Computed values

Calculations on the Mg₂ZnO₃ (010) surface [#65] (19.1 Å slab) with r2SCAN-L yield a theoretical bandgap of 1.90 eV.

Calculations on the PtPd₃Te₈ (10-10) surface [#164] (7.0 Å slab) with r2SCAN yield a surface energy per unit area of 0.33 J/m^2.